formula  symmetry  system  expt.  theory  remark  surface energy [J/m2]
caesium lead bromide  Pnma, orthorhombic  (1 1 2) facet  -  r2SCAN+rVV10  -  0.26
MnCo3Ge2  P-3m1, trigonal  (0001) facet  -  r2SCAN  -  1.44
Ce3TlO  Pm-3m, cubic  (3 1 0) facet  -  r2SCAN+rVV10  -  1.22
La2ZrN  Immm  (001) surface  -  r2SCAN+rVV10  -  0.67
La3NbO7  Cmcm, orthorhombic  (1 1 0) facet  -  r2SCAN  -  0.95
Mg8Hg3MoS12  P1  (101) surface  -  r2SCAN  may be polar  0.44
blue gold (AuIn2)  -  (3 3 1) facet  -  r2SCAN+rVV10  -  0.88
NiCuAl  Cmcm, orthorhombic  (1 3 0) facet, non-spin-polarized  -  r2SCAN  -  2.00
Lu2FeAl3  R-3m, rhombohedral  (10-11) facet  -  r2SCAN  -  1.58
YAgBi2  P4/nmm, tetragonal  (0 0 1) facet  -  r2SCAN  -  0.54
W2Al  P4_2/mnm, tetragonal  (1 0 0) facet  -  r2SCAN  -  2.85
4H-Ag  P63/mmc  (20-21) surface  Ag (Fm-3m): mean surface energy 1.12 J/m² (polycrystal)  r2SCAN  -  0.98
LiPdTe  F-43m, cubic  (3 3 1) facet  -  r2SCAN  -  0.62
BaDyCuTe3  Cmcm, orthorhombic  (0 0 1) facet  -  r2SCAN  -  0.45
Ta2NiAs  P21/m  (012) surface, no spin  -  r2SCAN  -  1.88
Cu2NiTeO6  Ibca, orthorhombic  (0 1 1) facet  -  r2SCAN+U  -  1.21
CrMn8Ni9Al18  C2/m, monoclinic  (1 1 -1) facet  -  r2SCAN  -  1.67
cubic double perovskite Ba2CaMoO6  -  (2 1 0) facet  -  r2SCAN+rVV10  -  1.23
La4Sb3  I-43d, cubic  (1 0 0) facet  -  r2SCAN  -  0.84
C2N2S  Cmce, orthorhombic  (0 0 1) facet  -  r2SCAN+rVV10  -  0.06
HgZn3Se4  Pmn2_1, orthorhombic  (1 1 0) facet  -  r2SCAN+rVV10  -  0.43
Ta2WB2  P4/mbm, tetragonal  (1 1 1) facet  -  r2SCAN  -  3.71
ZrTi2Bi  Cmcm  (110) surface  -  r2SCAN  -  1.02
Hg4SiSe6  Cc  (100) surface  -  r2SCAN+rVV10  perhaps lowered by a distortion  0.40